Formula & Space group & Case & Functional & Remark & Result \\
\hline
freestanding (110)-oriented film of rocksalt GaN (Fm-3m, 10 cation layers thick) & - & 2×2 cell, with 3 H2O taken up on each face per 50 Å² cell & r2SCAN+rVV10 & not checked against measurements; the film's outer layers changed phase & spacing between cation layers 1 and 2 (counted from the surface, mean of both faces) 1.895 Å; spacing between cation layers 2 and 3 (counted from the surface, mean of both faces) 1.466 Å; spacing between cation layers 3 and 4 (counted from the surface, mean of both faces) 1.542 Å; spacing between cation layers 4 and 5 (counted from the surface, mean of both faces) 1.464 Å; spacing between cation layers 5 and 6 (counted from the surface, mean of both faces) 1.511 Å \\
decomposition step of surface-bound cyclic C(CH$_2$CH$_3$)(O)CHCCHCH to cyclic C(CH$_2$CH$_3$)(O)CHCCCH plus adsorbed H on Ir(100) & - & - & r2SCAN+rVV10//rev-vdW-DF2 & not checked against measurements & reaction energy (each species adsorbed separately) -0.14 eV \\
theta-aluminium oxide & - & fluorine-for-oxygen substitution paired with a gallium-for-aluminum substitution, in its lowest form at each charge & DFT-r2SCAN & the pair may not be bound; not checked against measurements & transition level above valence band (+1/-1) 4.35 eV; pressure coefficient of the transition level's height above the valence band (+1/-1) 12 meV/GPa; pressure coefficient of the transition level's depth below the conduction band (+1/-1) 33 meV/GPa \\
zirconium disilicide (ZrSi$_2$) & Cmcm & suspended (010)-oriented film, 3.96 nm in thickness,, 26 atomic layers, both faces Si-terminated and cut 2.14 Å above the next Zr layer, 300 K, current along [001] & RPBE on rescaled r2SCAN geometries & not checked against measurements & ballistic conductance per width (Fermi level shifted by -0.2 eV) 19.2 G₀/nm; ballistic conductance per width (Fermi level shifted by -0.1 eV) 19.5 G₀/nm; ballistic conductance per width (Fermi level shifted by +0.1 eV) 20.7 G₀/nm; ballistic conductance per width (Fermi level shifted by +0.2 eV) 21.0 G₀/nm \\
the reaction MoO2Cl2* → MoOCl2* + O* on Si-terminated Mo3Si(110) precovered with 7.4 Cl per nm² & - & 1.35 nm² cell & optB88-vdW//rev-vdW-DF2 & the same calculation in rev-vdW-DF2 missed its lab check on clean surfaces' barriers; the layer rearranges into a higher form than its reference, and a lower one may exist & activation barrier from the adsorbed reactant 0.37 eV; energy of the transition state less that on the clean surface, both relative to the gas 1.71 eV \\
HfO2/SiO2 on Si(110) & - & O atom (bonded to 3 Hf at 2.01 to 2.15 Å; 1.7 Å from the defect's centre; 0.8 Å into the amorphous HfO2 from the SiO2/HfO2 interface nearest the channel's upper face) at an O vacancy (charge +2; 0.6 Å into the amorphous SiO2 from the SiO2/HfO2 interface nearest the channel's upper face) in a stack & r2SCAN ΔSCF on HSE06 geometries & atoms' shifts narrowly missed their lab check; one small model of the interface; includes a wider rearrangement of the stack; a final state kept from drawing electrons into an empty level & core-level O 1s binding-energy shift (relative to the same atom without the defect) 1.00 eV \\
reaction [WO$_3$(OH)]⁻(aq) + C$_6$H$_5$NO$_2$(aq) ⇌ [WO$_2$(C$_6$H$_4$NO$_2$)(OH)$_2$]⁻(aq) & - & ligand, in any protonation state: picolinate & PBE0-D3(BJ)/SMD//B3LYP-D4 with no outer waters & not checked against measurements, and ωB97M-V/SMD's mean absolute error on binding constants is 9.3 log units & log10 of the equilibrium constant at 25 °C 2.9 \\
hydrogen-covered 2×1 silicon (001) surface & - & band of the antisymmetric stretch of H bonded to two Si (one mode per cell) at the reacting site after the step H* + H* → H2(g) (with both atoms from the first of two neighbouring top atoms that aren't dimerised (SiH-H and SiH-H); each site atom also has an outer H), 2.4 nm² cell & r2SCAN+rVV10 & not checked against measurements; the product may have lower forms & infrared intensity (per cell, field normal to the surface) 7.1 km/mol \\